## a free-standing (100) film of 6 cation layers cut from body-centred tetragonal (P42/mnm) ZnO, indexed on a 5.5 × 5.5 × 3.3 Å cell, 2×1 cell, with 2 H2O taken up on each face per 36 Å² cell
r2SCAN+rVV10 results
remark: the same calculation in HSE06 missed its lab check; sensitive to the arrangement of H; the k-mesh can miss a band edge
ionization energy from the bulk VBM averaged over both surfaces: 5.65 eV

## diamond cubic Si in Fd-3m, Te on Si's site next to Te on Si's site, net spin 0 μB at charge +2 and 1 μB at charge +1
HISS results
remark: it has rearranged away from the named sites; such values missed their lab check
lattice relaxation energy in charge state +2, starting from the relaxed structure of charge state +1: 0.03 eV
Huang–Rhys factor S for relaxation in charge state +2 from the geometry of charge state +1: 2.2
effective phonon frequency ħΩ for charge state +2 in the +2/+1 configuration coordinate diagram: 16 meV
lattice relaxation energy in charge state +1, starting from the relaxed structure of charge state +2: 0.03 eV
Huang–Rhys factor S for relaxation in charge state +1 from the geometry of charge state +2: 2.0
effective phonon frequency ħΩ for charge state +1 in the +2/+1 configuration coordinate diagram: 15 meV

## gas-phase ligand exchange Al(CH3)2Cl + Al(N(CH3)2)3 → Al(N(CH3)2)(CH3)Cl + Al(N(CH3)2)2(CH3)
ωB97M-V//ωB97X-D3(BJ) results
remark: not checked against measurements
enthalpy change from reactants to products at 298 K: -12.1 kJ/mol
Gibbs free energy change for the reaction at 100 °C and 1 bar: -16.6 kJ/mol
Gibbs free energy change for the reaction at 200 °C and 1 bar: -18.0 kJ/mol
Gibbs free energy change for the reaction at 300 °C and 1 bar: -19.3 kJ/mol
Gibbs free energy change for the reaction at 400 °C and 1 bar: -20.7 kJ/mol

## amorphous phase of GeSe₂, reaction Se-Se + H2S → Se-SH + H-Se of one molecule with one Se-Se bond, at one 2.36 Å bond picked as typical, with the attacked Se bonded to 1 Ge and 1 Se, and the leaving Se to 1 Se and 1 Ge at an angle of 101° to the bond
PBE0-D3(BJ) on r2SCAN+rVV10 geometries results
remark: barely checked against measurements; a learned potential made the glass; other bonds change too; probably about 0.2 eV too low, to judge by coupled cluster on molecules; the highest of 2 saddles; a higher saddle may lie on the way
TS energy (relative to the isolated molecule and bare glass): 1.55 eV
E_a (from the molecule's lowest state next to the bond): 1.93 eV

## 4H-SiC (P63mc) with Pb on 1.56% of the Si sites (7.6×10²⁰ cm⁻³), periodic array of neutral dopants, site beside 4 C (hexagonal), at the undoped r2SCAN lattice, site symmetry 3m, no spin-orbit coupling
DFT-r2SCAN results
remark: not checked against measurements; another form is close in energy, and other methods may prefer it
free carriers per dopant in the host bands: 0.00

## amorphous In-Ga oxide (In:Ga = 3:1), O atom (bonded to 2 In and 1 Ga; 3.34 Å from the defect) at an O vacancy holding one H (charge +1; as H on metal; the missing O was bonded to 3 In and 1 Ga; nearest metals In at 2.1 Å, In at 2.1 Å, Ga at 2.4 Å, In at 2.6 Å and In at 3.6 Å)
HSE06 on r2SCAN geometries results
remark: such values missed their lab check; a learned potential made the glass
¹⁷O NMR quadrupolar coupling parameter C_Q: 4.92 MHz

## silicon on the hafnium site near the interface of a-HfO₂ on a-InGaZn₄O₇, interface 1, depth 2.5 Å into a-HfO₂, 7 oxygen neighbors
TASK results
remark: one site in one model; includes a wider rearrangement of the stack; involves a charge at which the stack's own anions bond to each other; not converged with the cell's size; the same calculation in HSE06 missed its lab check
Hubbard U of the defect level, U_eff, with q = +1 as the middle charge state: -0.10 eV

## bimolecular oxidative-addition reaction between RhH(PF₃)₃(g) and SiH₂Cl₂(g) producing RhH₂(SiHCl₂)(PF₃)₃(g)
collision-limit rate theory on PBE0-D3(BJ)//ωB97X-D3(BJ) results
remark: the same calculation in ωB97M-V missed its lab check on rates; no saddle was found, and the real rate may be far lower; may be far slower at low pressure
upper bound on log10(k_∞/cm³ molecule⁻¹ s⁻¹) at 100 °C: -9.6
upper bound on log10(k_∞/cm³ molecule⁻¹ s⁻¹) at 200 °C: -9.6
upper bound on log10(k_∞/cm³ molecule⁻¹ s⁻¹) at 300 °C: -9.5
upper bound on log10(k_∞/cm³ molecule⁻¹ s⁻¹) at 400 °C: -9.5

## clean NiAl(110), surface Ni atom (bonded to 6 Al and 3 Ni, and to W of the adsorbate; 0.2 Å below the adsorbate-free surface's top heavy atom) beside intact adsorbed WCl6, 1.08 nm⁻² coverage
r2SCAN on r2SCAN+rVV10 geometries results
remark: partly dissociated, with a bond stretched by over 18%; may be in another magnetic state; at best metastable, as a reacted form is lower
ground-state Bader charge of Ni: -1.84 e
Q_Bader of Ni (final state, incl. core-hole charge): -1.11 e

## 2H-aluminium nitride, v_N–Be_Al, charge +1, spin 1/2, about Cs symmetry, nucleus: Al with 4 N at 1.88 to 1.91 Å, 3.0 Å from the atom with the most spin, mean of 2 alike
DFT-HSE06 results
remark: the sign means little, as η is near 1
²⁷Al nuclear quadrupole coupling constant (NQCC): -2.72 MHz
asymmetry parameter η: 0.91

## InGaZnO₄ (amorphous), H atom (neighbours Ga at 1.59 Å (which has 3 O), Zn at 1.88 Å (3 O); nearest O at 2.64 and 2.76 Å) at an O vacancy with one H 3.5 Å away (charge 0; as H on metal; the missing O was bonded to 1 In, 1 Ga and 2 Zn; the metals nearest to the vacant site are Zn at 1.6 Å, Ga at 2.1 Å, Zn at 2.2 Å, Zn at 2.2 Å and Zn at 3.6 Å)
HSE06 on r2SCAN geometries results
remark: not checked against measurements; a learned potential made the glass; this form is never the stable one in HSE06
Fermi contact term of the ¹H hyperfine interaction: 3.8 MHz
principal ¹H hyperfine coupling constant of least magnitude: 2.2 MHz
intermediate-magnitude principal value of the ¹H hyperfine tensor: 2.6 MHz
¹H A-tensor principal value (largest by absolute value): 6.7 MHz

## a single Ag adatom at an A step (with a square microfacet) of Hf(0001)
r2SCAN+rVV10 results
remark: the slab's magnetism may be an artefact
adsorption energy difference between the foot of the step and the terrace (step minus terrace, negative if the step is favored): -0.452 eV